{"formula": "monoclinic ZrO2", "sg": "P21/c", "case": "Ge on Zr's site next to Sc on Zr's site, charge 0, spin 1/2, about C1 symmetry, nucleus: Zr with 7 O at 2.08 to 2.22 Å, 3.17 Å from the atom with the most spin", "xc": "PBEsol on HSE06 geometries", "remark": "a lower, rearranged state exists; the isotropic part lacks core polarization", "Zr-91 spin-dipolar hyperfine constant A_dip (A∥ = A_iso + 2A_dip) [MHz]": 0.23}
{"formula": "ordered Hf0.5Zr0.5O2", "sg": "Pc, monoclinic", "case": "Ti–N complex (Ti_Hf–N_O), polar orthorhombic phase, Hf and Zr in alternate (001) planes, charge 0, spin 1/2, on the O site with 2 Hf and 1 Zr at a mean 2.11 Å, about C1 symmetry, nucleus: Zr with 6 O at 2.02 to 2.27 Å and 1 N at 2.29 Å, 2.29 Å from the atom with the most spin", "xc": "DD-PBE0 on HSE06 geometries", "remark": "hardly checked against measurements for such a metal; this charge is never the stable one; the isotropic part lacks core polarization", "Zr-91 spin-dipolar hyperfine constant A_dip (A∥ = A_iso + 2A_dip) [MHz]": -0.58}